DFT results

tetragonal hafnium orthosilicate [I4$_1$/amd], complex of Si-site P and O-site N, charge -1, spin 1/2, about C1 symmetry, nucleus: O with 1 Si at 1.61 Å and 2 Hf at 2.18 to 2.19 Å, 2.19 Å from the atom with the most spin, the higher in isotropic coupling's size of 2 such
functional: HSE06 hybrid DFT
remark: this charge is never the stable one; the sign means little, as η is near 1
quadrupole coupling eQVzz/h of ¹⁷O: -2.74 MHz
field-gradient asymmetry η: 0.98

short-circuited Pt(110)/Hf$_{0.5}$Zr$_{0.5}$O$_2$(100)/Pt(110) capacitor with a tetragonal (P42/nmc) film, 8 cation planes thick, ordered alloy, clamped to the polar phase's lattice, pseudocubic indices, fourfold axis in the plane along the polar phase's long axis, fcc Pt strained to fit the film, abrupt single-domain model
functional: r2SCAN+rVV10
remark: not checked against measurements
lower principal strain of the electrode to fit the film (positive if tensile): -5.7 %
higher principal strain of the electrode to fit the film (positive if tensile): -4.0 %